According to DFT-PBEsol, Ag4In3SnSb4 (Pm) has a mixing energy relative to AgInSb and AgSnSb in the Ima2 structure of -1.268 meV atom⁻¹.